Computed values

According to DFT-r2SCAN, Ag on the Ti site in FeB-type titanium monosilicide in Pnma (1 in 16) has a density of states N(E) averaged over approximately EF ± 0.4 eV of 0.431 states/eV per atom. At the SOGGA11 level, Sb on the W site in tungsten digermanide in I4/mmm (1 in 9) shows a density of states N(E) averaged over approximately EF ± 0.4 eV of 0.320 states/eV per atom. At the DFT (LDA) level, V2Co in I4/mcm shows a density of states N(E) averaged over approximately EF ± 0.4 eV of 1.216 states/eV per atom. At the DFT-r2SCAN level, S on the Cl site (site 1 of 2) in Zr6NiCl15 in Im-3m (1 in 30) shows a density of states N(E) averaged over approximately EF ± 0.4 eV of 0.292 states/eV per atom.